- on Mo(111), the step BH2OC(CH3)(CHC(CH3)(O))(a) → acac(a) + BH2(a), acac: acetylacetonate: harmonic transition-state theory on rev-vdW-DF2 (remark: this method missed its lab check on barriers; a lower, chelated state may have been missed) log10 kf(200 °C) in s⁻¹ 9.8, log10 kf(300 °C) in s⁻¹ 10.3, log10 kf(400 °C) in s⁻¹ 10.7
- the reaction HfBr4* + SiI3* → HfBr3* + SiBrI3* on Si-terminated HfSi(210) (axes b < c < a): harmonic transition-state theory on r2SCAN+rVV10//rev-vdW-DF2 (remark: the same calculation in rev-vdW-DF2 missed its lab check on barriers; an adsorbate has partly split; close to its periodic image, so may depend on the cell's size; only an estimate, as no saddle converged; a reactant or product has no intact minimum) log10 k_fwd (s⁻¹ per site, unit coverages) at 200 °C 6.6, log10 k_fwd (s⁻¹ per site, unit coverages) at 300 °C 7.7, log10 k_fwd (s⁻¹ per site, unit coverages) at 400 °C 8.4
- Rh(acac)(CO)2* → Rh(acac)(CO)* + CO* (acac = acetylacetonate) on Rh(211) with a preadsorbed NH layer of 7.9 per nm², 1.78 nm² cell, acac: acetylacetonate: harmonic transition-state theory on rev-vdW-DF2 (remark: this method missed its lab check on clean surfaces' barriers; the barrier may be too high, as the path starts above the reactants' lowest state; the layer rearranges into a higher form than its reference, and a lower one may exist; may be too fast, as any rise to the separated fragments isn't counted) log10 kf(200 °C) in s⁻¹ 9.1, log10 kf(300 °C) in s⁻¹ 9.8, log10 kf(400 °C) in s⁻¹ 10.3, base-10 logarithm of the reaction probability per incident gas molecule at 300 °C, if not blocked by the layer 0.0
- dissociation of adsorbed (CH3)2NNH2 into adsorbed N(CH3)2 and adsorbed NH2 on Ru(0001) bearing 2.5 acetylacetonate ligands per nm², 1.59 nm² cell, acac: acetylacetonate: harmonic transition-state theory on r2SCAN+rVV10//rev-vdW-DF2 (remark: the same calculation in rev-vdW-DF2 missed its lab check on clean surfaces' barriers; may be too fast, as any rise to the separated fragments isn't counted) log10 kf(200 °C) in s⁻¹ 8.5, log10 kf(300 °C) in s⁻¹ 9.4, log10 kf(400 °C) in s⁻¹ 10.0
- Langmuir–Hinshelwood step Ir(CH2CHCH2)3* + O* → Ir(CH2CHCH2)2(CH2CHCH)* + OH* on the (111) surface of Ir precovered with 7.4 O per nm², supercell area of 1.61 nm²: harmonic transition-state theory on optB88-vdW//rev-vdW-DF2 (remark: the same calculation in rev-vdW-DF2 missed its lab check on clean surfaces' barriers; the barrier may be far too high, as the path may not begin at the reactant's lowest pose; may be too fast, as any rise to the separated fragments isn't counted) log10 k_fwd (s⁻¹ per site, unit coverages) at 200 °C -1.2, log10 k_fwd (s⁻¹ per site, unit coverages) at 300 °C 1.3, log10 k_fwd (s⁻¹ per site, unit coverages) at 400 °C 3.0
- *AlCl3 → *AlCl2 + *Cl on Ni2Al3(10-11) (Al-terminated): harmonic transition-state theory on r2SCAN+rVV10//rev-vdW-DF2 (remark: the same calculation in rev-vdW-DF2 missed its lab check on barriers) log10 kf(200 °C) in s⁻¹ 7.4, log10 kf(300 °C) in s⁻¹ 8.4, log10 kf(400 °C) in s⁻¹ 9.1, log10 kb (s⁻¹ per site, unit coverages) at 300 °C 9.7, log10 γ at 300 °C, γ = reaction probability per gas-surface collision 0.0
- reaction SiH2N(CH3)2* → N(CH3)2* + SiH2* on Mo/Si-terminated tetragonal MoSi2(110): harmonic transition-state theory on optB88-vdW//rev-vdW-DF2 (remark: the same calculation in rev-vdW-DF2 missed its lab check on barriers) log10 kf(200 °C) in s⁻¹ 6.6, log10 kf(300 °C) in s⁻¹ 7.6, log10 kf(400 °C) in s⁻¹ 8.4, log10 kb (s⁻¹ per site, unit coverages) at 300 °C 6.6
- surface reaction CCHCHCHCHCC* → CHCHCHC* + CHCC* on θ-phase CuAl2(101) (Al/Cu termination): harmonic transition-state theory on rev-vdW-DF2 (remark: this method missed its lab check on barriers; the surface itself rearranges; the barrier may be far too high, as the path may not begin at the reactant's lowest pose) log10 kf(200 °C) in s⁻¹ -0.7, log10 kf(300 °C) in s⁻¹ 1.6, log10 kf(400 °C) in s⁻¹ 3.2, log10 kb (s⁻¹ per site, unit coverages) at 300 °C 3.4